Computed values

InGaZnO4 (amorphous, quench rate = 270 K/ps), O atom (neighbours Zn at 1.92 Å (which has 4 O), Ga at 1.99 Å (5 O), In at 2.05 Å (4 O), Zn at 2.14 Å (5 O); 1.76 Å from the defect) at an O vacancy (charge +2; the missing O was bonded to 2 In and 2 Zn; nearest metals Zn at 1.6 Å, Zn at 1.9 Å, In at 2.5 Å, In at 2.6 Å and Ga at 3.0 Å) by DFT-r2SCAN (remark: not checked against measurements; a learned potential made the glass; includes a lasting rearrangement of the glass; without the cell's charged background, about 0.2 eV higher per unit of positive charge; with the core hole its sign may differ) → initial-state O 1s core-level binding energy shift relative to the O average in the defect-free film 0.43 eV, initial-state contribution to the O 1s binding energy shift, referenced to the same atom with no defect present 0.38 eV
In-Ga-Zn oxide (amorphous, 1:3:2 metal atomic ratio), O atom (bonded to 1 Ga and 3 Zn; 3.99 Å from the defect) at interstitial H (charge -1; as a hydroxyl; nearest metals Ga at 2.5 Å, Zn at 2.5 Å, Ga at 2.6 Å, In at 3.0 Å and Zn at 3.4 Å) by DFT-r2SCAN (remark: not checked against measurements; a learned potential made the glass; metals trap two of the electrons, and in HSE06 such forms are almost never as stable as charge +1; without the cell's charged background, about 0.2 eV higher per unit of positive charge; with the core hole its sign may differ) → initial-state O 1s core-level binding energy shift relative to the O average in the defect-free film 0.56 eV, initial-state contribution to the O 1s binding energy shift, referenced to the same atom with no defect present 0.01 eV
In-Ga-Zn oxide (amorphous, 1:3:6 metal atomic ratio), O atom (bonded to 1 In, 1 Ga and 1 Zn; 3.33 Å from the defect) at an O vacancy (charge 0; the missing O was bonded to 2 In, 1 Ga and 1 Zn; nearest metals Zn at 1.8 Å, In at 1.8 Å, Ga at 2.3 Å, In at 2.6 Å and Zn at 3.3 Å) by DFT-r2SCAN (remark: not checked against measurements; a learned potential made the glass; it may ionize in a larger cell; with the core hole its sign may differ) → initial-state O 1s core-level binding energy shift relative to the O average in the defect-free film -0.71 eV, initial-state contribution to the O 1s binding energy shift, referenced to the same atom with no defect present -0.02 eV
In-Ga-Zn oxide (amorphous, 5:1:6 metal atomic ratio), O atom (bonded to 1 In and 3 Zn; 3.38 Å from the defect) at an O vacancy (charge 0; the missing O was bonded to 2 In, 1 Ga and 1 Zn; nearest metals Ga at 1.6 Å, In at 1.8 Å, Zn at 2.3 Å, In at 2.7 Å and In at 3.5 Å) by DFT-r2SCAN (remark: not checked against measurements; a learned potential made the glass; with the core hole its sign may differ) → initial-state O 1s core-level binding energy shift relative to the O average in the defect-free film 0.13 eV, initial-state contribution to the O 1s binding energy shift, referenced to the same atom with no defect present 0.14 eV
amorphous Ga-Zn-O with Ga:Zn = 1:5, O atom (bonded to 1 Ga and 2 Zn; 3.03 Å from the defect) at an O vacancy holding one H (charge +1; as H on metal; the missing O was bonded to 4 Zn; nearest metals Zn at 1.7 Å, Zn at 2.1 Å, Zn at 2.8 Å, Zn at 3.2 Å and Zn at 3.6 Å) by DFT-r2SCAN (remark: not checked against measurements; a learned potential made the glass; includes a lasting rearrangement of the glass; without the cell's charged background, about 0.2 eV higher per unit of positive charge; with the core hole its sign may differ) → initial-state O 1s core-level binding energy shift relative to the O average in the defect-free film -0.09 eV, initial-state contribution to the O 1s binding energy shift, referenced to the same atom with no defect present 0.01 eV
amorphous In-Ga-O with In:Ga = 1:5, O atom (bonded to 1 In and 2 Ga; 3.48 Å from the defect) at an O vacancy holding two H (charge 0; as two H on metals; the missing O was bonded to 3 Ga; nearest metals Ga at 2.0 Å, Ga at 2.0 Å, Ga at 2.5 Å, Ga at 3.2 Å and Ga at 3.6 Å) by DFT-r2SCAN (remark: not checked against measurements; a learned potential made the glass; with the core hole its sign may differ) → initial-state O 1s core-level binding energy shift relative to the O average in the defect-free film -0.12 eV, initial-state contribution to the O 1s binding energy shift, referenced to the same atom with no defect present 0.00 eV
amorphous Ga-Zn-O with Ga:Zn = 2:1, O atom (bonded to 2 Ga and 1 Zn; 3.26 Å from the defect) (the higher in shift of 2 such) at an O vacancy (charge +2; the missing O was bonded to 3 Ga; nearest metals Ga at 2.4 Å, Ga at 2.5 Å, Ga at 2.6 Å, Ga at 2.8 Å and Zn at 3.0 Å) by DFT-r2SCAN (remark: not checked against measurements; a learned potential made the glass; includes a lasting rearrangement of the glass; without the cell's charged background, about 0.2 eV higher per unit of positive charge; with the core hole its sign may differ) → initial-state O 1s core-level binding energy shift relative to the O average in the defect-free film -0.46 eV, initial-state contribution to the O 1s binding energy shift, referenced to the same atom with no defect present 0.01 eV
In-Ga-Zn oxide (amorphous, 4:1:1 metal atomic ratio), O atom (bonded to 2 In and 1 Ga; to 2 In and 2 Ga without the defect; 3.30 Å from the defect) at an O vacancy holding one H (charge +1; as H on metal; the missing O was bonded to 2 In and 1 Ga; nearest metals In at 2.0 Å, In at 2.2 Å, Ga at 2.9 Å, In at 3.3 Å and In at 3.9 Å) by DFT-r2SCAN (remark: not checked against measurements; a learned potential made the glass; includes a lasting rearrangement of the glass; without the cell's charged background, about 0.2 eV higher per unit of positive charge; with the core hole its sign may differ) → initial-state O 1s core-level binding energy shift relative to the O average in the defect-free film -0.53 eV, initial-state contribution to the O 1s binding energy shift, referenced to the same atom with no defect present -0.46 eV
amorphous In-Ga-Zn oxide (In:Ga:Zn = 2:1:2), O atom (neighbours Zn at 1.94 Å (which has 4 O), Ga at 1.96 Å (5 O), Zn at 2.03 Å (6 O), Zn at 2.07 Å (5 O)), defect-free, quenched sample 3 by DFT-r2SCAN (remark: not checked against measurements; a learned potential made the glass) → initial-state O 1s core-level binding energy shift relative to the O average in the defect-free film -0.15 eV
amorphous In-Zn-O with In:Zn = 1:1, O vacancy holding two H (charge +2) by DFT-r2SCAN (remark: not checked against measurements; a learned potential made the glass; without the cell's charged background, about 0.2 eV higher per unit of positive charge; with the core hole its sign may differ; some sites aren't minima in HSE06) → average over 4 defect sites of the mean initial-state O 1s core-level binding-energy shift of non-hydroxyl O atoms within 4 Å of the defect, relative to the same atoms without the defect 0.15 eV, initial-state ΔEB(O 1s) (mean for non-hydroxyl O within 4 Å of the defect, referenced to the same atoms in the defect-free cell, lowest of 4 sites) 0.12 eV, ΔBE(O 1s) (initial state, with defect minus without for the same atoms, mean over non-OH O at r ≤ 4 Å from the defect, max over 4 sites) 0.17 eV
amorphous In-Zn-O with In:Zn = 2:1, O atom (bonded to 4 In; 3.28 Å from the defect) at an O vacancy holding one H (charge +1; as H on metal; the missing O was bonded to 2 In and 2 Zn; nearest metals In at 2.1 Å, Zn at 2.2 Å, Zn at 2.6 Å, In at 2.6 Å and Zn at 3.3 Å) by DFT-r2SCAN (remark: not checked against measurements; a learned potential made the glass; without the cell's charged background, about 0.2 eV higher per unit of positive charge; with the core hole its sign may differ) → initial-state O 1s core-level binding energy shift relative to the O average in the defect-free film 0.40 eV, initial-state contribution to the O 1s binding energy shift, referenced to the same atom with no defect present 0.04 eV
In-Ga-Zn oxide (amorphous, 1:1:4 metal atomic ratio), O atom (neighbours Zn at 2.01 Å (which has 4 O), Zn at 2.02 Å (4 O), Zn at 2.05 Å (4 O), Zn at 2.07 Å (4 O); 1.93 Å from the defect) at an O vacancy (charge +2; the missing O was bonded to 4 Zn; nearest metals Zn at 2.0 Å, Zn at 2.1 Å, Zn at 2.2 Å, Zn at 2.8 Å and Zn at 3.3 Å) by DFT-r2SCAN (remark: not checked against measurements; a learned potential made the glass; without the cell's charged background, about 0.2 eV higher per unit of positive charge; with the core hole its sign may differ) → initial-state O 1s core-level binding energy shift relative to the O average in the defect-free film 0.16 eV, initial-state contribution to the O 1s binding energy shift, referenced to the same atom with no defect present 0.56 eV